Calculated properties

DFT-r2SCAN predicts that Ti at the Σ11 (113)[1-10] symmetric tilt grain boundary in bcc Mo (substituting for Mo 3.1 Å from the boundary plane, one solute atom per 0.99 nm²) (remark: this method missed its lab check) has a segregation energy from a substitutional site in bulk Mo (negative if bound) of 0.13 eV.